r2SCAN predicts that TaVAl$_{6}$ (space group No. 65) (+2% equibiaxial strain in (010)) (remark: doubtful) has an elastic strain energy of 12.57 meV/atom.
rVV10 predicts that NiV2Se6 (space group C2/m) (remark: without LO-TO splitting) has a highest-frequency Γ mode without LO–TO splitting of 310 1/cm.